Simulation summary

| Crystal | Space group | Case | Functional | Remark | Result |
|---|---|---|---|---|---|
| orthorhombic PdSn | - | DFT-r2SCAN optimised structure, b0 < a0 < c0 | LAK + Boltzmann transport with a constant mean free path | the same calculation in r2SCAN missed its lab check | apparent charge-carrier density from the modulus of the mean Hall constant at 295 K 4.01 ×10²² cm⁻³; carrier Hall mobility normalised to a mean free path of 1 nm at 295 K 0.932 cm² V⁻¹ s⁻¹ |
| Cs | Fm3̄m | relaxed using the r2SCAN functional | LAK + Boltzmann transport with a constant mean free path | the same calculation in r2SCAN missed its lab check | apparent charge-carrier density from the modulus of the mean Hall constant at 295 K 0.825 ×10²² cm⁻³; carrier Hall mobility normalised to a mean free path of 1 nm at 295 K 2.39 cm² V⁻¹ s⁻¹ |
| KZrS2 | R-3m | r2SCAN structure | PBEsol + Boltzmann transport with a constant mean free path | the same calculation in r2SCAN missed its lab check; the lattice has imaginary phonons at 295 K in one or more functionals; so anisotropic that a polycrystal's value can lie far from the mean | apparent charge-carrier density from the modulus of the mean Hall constant at 295 K 1.83 ×10²² cm⁻³; carrier Hall mobility normalised to a mean free path of 1 nm at 295 K 1.72 cm² V⁻¹ s⁻¹ |
| antiperovskite La₃PbC | - | relaxed using the r2SCAN functional | PBEsol + Boltzmann transport with a constant mean free path | the same calculation in r2SCAN missed its lab check | apparent charge-carrier density from the modulus of the mean Hall constant at 295 K 0.829 ×10²² cm⁻³; carrier Hall mobility normalised to a mean free path of 1 nm at 295 K 2.93 cm² V⁻¹ s⁻¹ |
| SrIn₄ | I4/mmm | relaxed using the r2SCAN functional | LAK + Boltzmann transport with a constant mean free path | the same calculation in r2SCAN missed its lab check; so anisotropic that a polycrystal's value can lie far from the mean | apparent charge-carrier density from the modulus of the mean Hall constant at 295 K 0.648 ×10²² cm⁻³; carrier Hall mobility normalised to a mean free path of 1 nm at 295 K 3.41 cm² V⁻¹ s⁻¹ |
| La2BiO2 | I4/mmm | r2SCAN structure | LAK + Boltzmann transport with a constant mean free path | the same calculation in r2SCAN missed its lab check; so anisotropic that a polycrystal's value can lie far from the mean; numerically unsure, as it hardly conducts in one direction | apparent charge-carrier density from the modulus of the mean Hall constant at 295 K 1.33 ×10²² cm⁻³ |
| SrZn5 | P6/mmm | r2SCAN structure | r2SCAN + SOC + Boltzmann transport with a constant mean free path | the same calculation in r2SCAN missed its lab check | apparent charge-carrier density from the modulus of the mean Hall constant at 295 K 5.13 ×10²² cm⁻³; carrier Hall mobility normalised to a mean free path of 1 nm at 295 K 0.982 cm² V⁻¹ s⁻¹ |
| Sr₂Pd₃P₃ | Immm | crystal structure from r²SCAN, cell edges a, b, c in order of increasing length | HSE06 + Boltzmann transport with a constant mean free path | the same calculation in r2SCAN missed its lab check; so anisotropic that a polycrystal's value can lie far from the mean | apparent charge-carrier density from the modulus of the mean Hall constant at 295 K 1.21 ×10²² cm⁻³; carrier Hall mobility normalised to a mean free path of 1 nm at 295 K 1.77 cm² V⁻¹ s⁻¹ |
| LaRu₂Si₂ | I4/mmm | relaxed using the r2SCAN functional | r2SCAN + Boltzmann transport with a constant mean free path | this method missed its lab check; so anisotropic that a polycrystal's value can lie far from the mean | apparent charge-carrier density from the modulus of the mean Hall constant at 295 K 2.24 ×10²² cm⁻³; carrier Hall mobility normalised to a mean free path of 1 nm at 295 K 1.65 cm² V⁻¹ s⁻¹ |
| Ca₅Ag₃ | I4/mcm | relaxed using the r2SCAN functional | LAK + Boltzmann transport with a constant mean free path | the same calculation in r2SCAN missed its lab check | apparent charge-carrier density from the modulus of the mean Hall constant at 295 K 1.39 ×10²² cm⁻³; carrier Hall mobility normalised to a mean free path of 1 nm at 295 K 2.18 cm² V⁻¹ s⁻¹ |
| PdBe₅ | F4̄3m | relaxed using the r2SCAN functional | r2SCAN + Boltzmann transport with a constant mean free path | this method missed its lab check | apparent charge-carrier density from the modulus of the mean Hall constant at 295 K 0.847 ×10²² cm⁻³; carrier Hall mobility normalised to a mean free path of 1 nm at 295 K 3.02 cm² V⁻¹ s⁻¹ |
| Sr₅Al₉ | R3̄m | relaxed using the r2SCAN functional | LAK + Boltzmann transport with a constant mean free path | the same calculation in r2SCAN missed its lab check; so anisotropic that a polycrystal's value can lie far from the mean | apparent charge-carrier density from the modulus of the mean Hall constant at 295 K 0.992 ×10²² cm⁻³; carrier Hall mobility normalised to a mean free path of 1 nm at 295 K 2.35 cm² V⁻¹ s⁻¹ |